Computed values

## TaMoIr3Co3 (space group Pm, #6)
PBE results
volume: 13 Å³ per atom

## BiSbSe2Te, 2D sheet
LDA results
ionization potential: 5.8 eV

## MnCl2 (space group C2/m), +1.2% biaxial strain in the (001) plane
rev-vdW-DF2 results
volume: 23 Å³ per atom

## ordered Sc0.875In0.125N (space group C2/m, #12), +1% (010) biaxial strain
PBE results
computed band gap: 0.5 eV

## BaSrCaMgSi2O8 (space group P3m1, #156), -1.5% [0001] uniaxial strain
PET-OMAD-S (machine-learned potential) results
energy relative to the unstrained cell: 2.171 meV/atom
uniaxial stress, positive in tension: -3.740 GPa

## ordered Sn0.75Si0.25 (space group P6_3mc, #186)
r2SCAN results
lowest optical phonon at the zone centre (negative if imaginary): 31.06 cm⁻¹

## YAlGe (space group Cmcm)
WC results
computed band gap: 0.0 eV

## MgIn2S2Se2 (space group C2, #5)
PET-OMat-S (machine-learned potential) results
volume: 28 Å³ per atom